CH2CH2CH2CHCH ring adsorbed on Mo(110) by rev-vdW-DF2 => shortest adsorbate-to-substrate C–Mo bond distance 2.18 Å, shortest adsorbate-to-substrate H–Mo bond distance 1.99 Å, largest C-H bond length inside the adsorbate 1.16 Å, max. C-C bond length (adsorbate) 1.55 Å